With RPBE//r²SCAN+rVV10, we obtain for the ligand transfer F* + Hhfac → hfac* + HF, which hands hfac to a top Hf atom (originally bonded to 6 F) on (-111) HfF4 surface (periodic surface cell, 1.78 nm² in area) (remark: r2SCAN+rVV10 missed its lab check on barriers; a more strongly bound state lies off this path) a maximum energy climb along the path through desorption, from any state to a later one of 0.91 eV. Calculations on the reaction Si2Cl6* → SiCl2SiCl3* + Cl* on Si-terminated PtSi(011) (axes b < a < c) precovered with 17.7 Pt per nm² (slab area 1.58 × 10⁻¹⁴ cm² per cell) with RPBE//rev-vdW-DF2 (remark: it binds differently on the clean surface) yield a transition-state energy relative to that on the clean surface, both referenced to the gas phase of -0.26 eV. With HSE06 hybrid DFT, we obtain for platinum substituting for beryllium (Pt_Be) in bromellite (BeO) a ZPL energy for electron capture by the 0 charge state of 4.95 eV, a relaxation energy E_rel (electron capture, initial charge 0) of 1.95 eV, a mean phonon energy of the q → q − 1 electron-capture transition with q = 0 of 76 meV, a lower bound on the HR factor for electron capture at charge 0 of 25.7, a classical electron capture barrier ΔEb (initial charge 0) of 1.16 eV and a peak emission energy Eem for electron capture at charge 0 (if radiative) of 3.00 eV. With HSE06 hybrid DFT, we obtain for tungsten substituting for gallium (W_Ga) in InGaZnO4 (indium gallium zinc oxide) [#10] (Ga and Zn ordered in rows, charge +1, spin 1, about Cs symmetry, nucleus: W with 5 O at 1.88 to 2.14 Å, part of the defect and with the most spin) (remark: transition-metal guests' couplings missed their lab check; much of the isotropic part may be the PAW potential's error; the PAW potential made test molecules' isotropic parts too large; the orbital term is left out, and may be large; the isotropic part lacks core polarization; in a test radical the isotropic part was over 25% off the all-electron value) a principal ¹⁸³W hyperfine coupling constant (smallest in magnitude) of -126 MHz, a ¹⁸³W hyperfine tensor principal value of intermediate magnitude of -171 MHz and a largest-magnitude principal value of the ¹⁸³W hyperfine tensor of -177 MHz. Calculations on Ta substituting for one Co atom in the top layer of Co/Si-terminated CoSi2(110) with BEEF-vdW on rescaled rev-vdW-DF2 geometries (remark: the same calculation in rev-vdW-DF2 missed its lab check on pure metals) yield an E_sub (Ta from Ta(s), Co to FM Co(s)) of 1.33 eV. Calculations on a Ga vacancy near the interface of SiO2 on the polar faces of GaN (d = 5.9 Å from interface 1 into GaN, (0001) Ga-face of GaN abutting SiO2, NN: 4 N) with HSE06 hybrid DFT (remark: one site in one model; the defect moves or rebonds away from this site; this method missed its lab check) yield an isotropic part of the 14N hyperfine tensor at the atom with the largest spin, charge state +4 of 33.6 MHz. With DFT-LDA, we obtain for a bilayer of GaSe-type Ga2SSe (S-Ga-Ga-Se from the bottom) on H-MoTe2 in AbA BaaB stacking (sites lettered from the bottom, anions in capitals, strained to a common lattice) (remark: not checked against measurements) an interlayer spacing d (between the facing atomic planes) of 3.198 Å, a potential step (top vacuum minus bottom vacuum) of 214.2 mV, an interlayer shear mode frequency in the rigid-layer approximation of 16.0 cm-1 and a rigid-layer breathing mode frequency of 27.3 cm-1. Calculations on aqueous-phase scission of the hafnium–oxygen bond in Hf(OH)F2-OHf(OH)3 (a molecular model for HfO2) by HCl (3 additional explicit water molecules, 1 M preassociated etchant, incoming ligand binds to the metal first) with PBE0-D3(BJ)/SMD//B3LYP-D4 (remark: this method missed its lab check; the change with temperature is unreliable; the metal has fewer neighbors than in many solids, so may react far more easily than its film; the metal may hold too few waters; ωB97M-V's barriers on metals are below measured ones; forms with a further bridge, which can be much lower, were left out) yield a base-10 logarithm of the per-bond Eyring rate in s⁻¹ at 80 °C and a pre-associated etchant concentration of 1 mol L⁻¹ of 3.8. Calculations on the reaction CH3* → CH2* + H* (decomposition of an adsorbed fragment; the group's H moves to a surface N atom that is three or more bonds from its site, and its C atom bonds to a surface In atom that is two bonds from its site) at two bonded surface atoms (In-CH3 and N-H) on otherwise clean InN(11-20) (1.40 nm² cell) with r²SCAN+rVV10 (remark: not checked against measurements) yield an energy of reaction of 0.77 eV and a ΔE to the best-site product found of -0.47 eV. Calculations on the iron–calcium complex (Fe_Ga–Ca_Ga) in wurtzite GaN (charge +1, spin 5/2, about Cs symmetry, nucleus: Ga with 4 N at 1.92 to 1.97 Å, 6.24 Å from the atom with the most spin, mean of 2 alike) with HSE06 hybrid DFT (remark: the ground state is unsure; the isotropic part lacks core polarization) yield a ⁶⁹Ga isotropic hyperfine coupling of -18.9 MHz and an anisotropic part (A∥ − a_iso)/2 of the ⁶⁹Ga hyperfine interaction of 0.34 MHz. With r2SCAN meta-GGA, we obtain for C on O's site next to C on O's site in alpha-Al2O3 [R-3c] (in its lowest form at each charge) (remark: not checked against measurements) an Ω_rel for q = +1 with EF at the valence-band maximum of 10.1 Å^3 and a relaxation volume for q = +1, EF at the CBM of 18.1 Å^3. Calculations on cleavage on the (110) plane of Pt2Si [I4/mmm] (with a stepped cut in a cell of 5.58 × 5.96 Å) with r2SCAN meta-GGA (remark: not checked against measurements) yield a relaxed W_sep (two-surface total, lowest-energy r2SCAN geometry found) of 3.47 J/m^2. With DD-r²SCAN, we obtain for the carbon–carbon complex (C_As–C_As) in CuAu-I ordered InGaAs2 [#115] (alloy with ordered site occupancies, energetically preferred defect structure taken separately for each charge) (remark: not checked against measurements) an Ω_rel for q = +2 with EF at the valence-band maximum of -6.3 Å^3, a relaxation volume for q = +2, EF at the CBM of 25.6 Å^3, a dE_f/dε_∥ ((001) biaxial strain, tension positive, charge state +2, EF = E_VBM) of -48 meV/%, a lower limit over orientations of the formation energy vs. tensile strain slope, [100] uniaxial stress in the tetragonal setting, charge +2, Fermi energy at the valence band edge of -47 meV/% and an upper limit over orientations of the formation energy vs. tensile strain slope, [100] uniaxial stress in the tetragonal setting, charge +2, Fermi energy at the valence band edge of 0 meV/%. With r²SCAN with a full core hole, we obtain for an O atom (neighbours Ga at 1.82 Å (which has 4 O), Ga at 1.87 Å (4 O), In at 2.15 Å (5 O)) in a-In–Ga–Zn–O with cation ratio In:Ga:Zn = 1:3:2 (pristine, quenched model 7, 1 eV broadening, energies calibrated against the measured ZnO peak) (remark: such values missed their lab check; a learned potential made the glass) a X-ray absorption onset E_onset at the O K edge (0.25 Mb criterion) of 532.55 eV, a centre of gravity of the oxygen K-edge X-ray absorption spectrum over 528–548 eV of 538.82 eV, a photon energy of the 1st of 3 absorption maxima at the oxygen K edge of 534.0 eV, a photon energy of O K-edge absorption peak 2 of 3 of 538.0 eV and an energy of the 3rd of 3 peaks in the O K-edge XAS spectrum of 546.9 eV. Calculations on an O atom (bonded to 1 In, 1 Ga and 2 Zn; 3.21 Å from the defect) at interstitial H (charge -1; as a hydroxyl; nearest metals Zn at 2.5 Å, Zn at 2.5 Å, In at 2.7 Å, Zn at 2.7 Å and Zn at 2.8 Å) in a-In–Ga–Zn–O with cation ratio In:Ga:Zn = 1:1:4 with r2SCAN meta-GGA (remark: not checked against measurements; a learned potential made the glass; metals trap two of the electrons, and in HSE06 such forms are almost never as stable as charge +1; includes a lasting rearrangement of the glass; without the cell's charged background, about 0.2 eV higher per unit of positive charge; with the core hole its sign may differ) yield an O 1s binding energy shift in the initial-state approximation, relative to the O mean in the pristine film of 0.09 eV and an O 1s binding energy shift in the initial-state approximation, relative to the same atom without the defect of -0.66 eV. With DFT (PBEsol), we obtain for the band of the antisymmetric C-H stretch of CH3 bonded to Ir (2 modes per cell) at the reacting site after the step GaMe3 → GaMe2* + Me* on adsorbate-free Ir(111) (computational cell 1.0 nm² in area) (remark: not checked against measurements; the product may have lower forms) an IR band intensity per simulation cell (electric field along the surface normal) of 0.0 km/mol.